Simulation summary

SevenNet-l3i5 (machine-learned potential) run on indium gallium aluminum oxide (InGa₂AlO₆) (Cm) finished: cell volume per atom = 11.6 Å³ per atom
MACE-MPA-0 (machine-learned potential) run on Ge2 Si2 Ta1 Ti3 (Pmmm) finished: GH = 49.42 GPa, E_Hill = 132.7 GPa, νH = 0.342, polycrystalline longitudinal elastic wave velocity vl = 5.454 km s⁻¹, speed of sound (shear waves, polycrystal) = 2.672 km s⁻¹, Debye characteristic temperature from elastic data = 356.2 K